1. HfGe4SiN8 (R3m), neutral Ge vacancy (4-fold site), 28-atom cell: AM05 (remark: doubtful) net spin magnetization integrated over the cell 0.313 μB, maximum local spin moment 0.136 μB
2. tetragonal lanthanum copper oxide (LaCu$_{2}$O$_{4}$) (I4$_{1}$/a), neutral La vacancy, supercell size: 28 atoms: HSEsol net spin magnetization integrated over the cell 1 μB, maximum local spin moment 0.288 μB
3. tetragonal SrTiO3 (I4/mcm), Rh substituting for Sr, 1 in 8: N12 net spin magnetization integrated over the cell 3 μB, maximum local spin moment 2.181 μB
4. Mn2TiSe4 (P1), I substituting for Se (next to 3 Mn and 1 Ti), 1 in 20: HSE (remark: doubtful) net spin magnetization integrated over the cell 49 μB, maximum local spin moment 4.493 μB
5. tetragonal magnesium cadmium zinc oxide (MgCdZn$_{2}$O$_{4}$) (P$\bar{4}$2m), neutral Cd vacancy, supercell size: 32 atoms: r2SCAN+D3(BJ) net spin magnetization integrated over the cell 2 μB, maximum local spin moment 0.328 μB
6. trigonal thallium aluminum molybdenum oxide (TlAlMo$_{2}$O$_{8}$) (P$\bar{3}$m1), neutral Mo vacancy, supercell size: 36 atoms: r²SCAN net spin magnetization integrated over the cell 6 μB, maximum local spin moment 1.850 μB
7. tetragonal Al$_{5}$AsSb$_{4}$ (I$\bar{4}$), neutral interstitial H atom, supercell size: 40 atoms: MGGAC net spin magnetization integrated over the cell 0.993 μB, maximum local spin moment 0.234 μB
8. Sr2CuP2O8 (C2/m), neutral O vacancy (site 1 of 3), 26-atom cell: GGA-PBEsol (remark: not the ground state) net spin magnetization integrated over the cell 2 μB, maximum local spin moment 0.548 μB
9. monoclinic Mo$_{4}$S$_{4}$Se$_{3}$Te (Cm), neutral Se vacancy (site 1 of 3), supercell size: 24 atoms: r2SCAN+rVV10 (remark: doubtful) net spin magnetization integrated over the cell 0.125 μB, maximum local spin moment 0.083 μB
10. La2Cl5At (Pm), neutral At vacancy, 32-atom cell: LDA net spin magnetization integrated over the cell 1 μB, maximum local spin moment 0.413 μB
11. ZrTeS4 (Pmn21), Br substituting for S (site 1 of 4), 1 in 16: TASK (remark: doubtful) net spin magnetization integrated over the cell 0.042 μB, maximum local spin moment 0.026 μB
12. monoclinic lanthanum tantalum niobium oxide (La$_{2}$TaNbO$_{8}$) (P2), P replacing O (site 1 of 4), 12.5% P doping: MGGAC net spin magnetization integrated over the cell 1 μB, maximum local spin moment 0.311 μB
13. KNaZn3O4 (Cm), neutral Na-on-Zn antisite (site 2 of 3), 27-atom cell: LC-ωPBE net spin magnetization integrated over the cell 1 μB, maximum local spin moment 0.707 μB
14. cubic BaOsO$_{3}$, neutral Ba vacancy, supercell size: 35 atoms: GGA-PBEsol (remark: doubtful) net spin magnetization integrated over the cell 3.092 μB
15. Ba2ZnO2Cl2 (C2/m), Sb substituting for Zn, 1 in 6: GGA-PBEsol net spin magnetization integrated over the cell 1 μB, maximum local spin moment 0.122 μB
16. monoclinic Al$_{2}$Te$_{2}$ClI (Cm), neutral Cl vacancy, supercell size: 36 atoms: PBEsol+SOC net spin magnetization integrated over the cell 0.998 μB, maximum local spin moment 0.174 μB, highest atom-resolved orbital moment m$_{L}$ in absolute value 0.008 μB